| Crystal | System | Method | Remark | ¹⁷O C_Q [MHz] |
|---|---|---|---|---|
| low-density amorphous InGaZnO4 (5.24 g/cm³) | O atom (bonded to 1 In and 3 Zn; to 3 Zn without the defect; 3.25 Å from the defect) at interstitial H (charge -1; as a hydroxyl; nearest metals Zn at 2.5 Å, Ga at 2.5 Å, In at 2.6 Å, In at 2.7 Å and Zn at 3.0 Å) | LAK on r2SCAN geometries | such values missed their lab check; a learned potential made the glass; metals trap two of the electrons, and in HSE06 such forms are almost never as stable as charge +1; includes a lasting rearrangement of the glass | 2.57 |